Computed values

Compound	Symmetry	System	Theory	Remark	Result	expt.
LaMnSiN	P4/nmm	spins alternating (110) planes	hybrid DFT (HSE06)	doubtful: it includes the strain energy of another functional's geometry	ΔE vs. FM start -144.4 meV per Mn atom	-
Hf6Ga2Si	P4/mmm	-	MACE-MPA-0 (machine-learned potential)	-	E_f 0.01 eV per atom	-
TaPt2Ni	Pmmn	-	MACE-MPA-0 (machine-learned potential)	-	average volume per atom 14.7 Å³/atom	-
cotunnite HfO2	Pnma	+1% uniaxial strain along [010]	GW (G0W0 from HSE06)	-	E_onset (α = 10 μm⁻¹) 6.867 eV; reflectance at 589 nm 14.01 %; real part of the complex refractive index at 589 nm 2.196; imaginary part of the refractive index at 589 nm 0.000; real part of the complex refractive index at 193 nm 2.744; imaginary part of the refractive index at 193 nm 0.037	unstrained HfO2 (phase not stated): refractive index 2.08 (at 480 nm)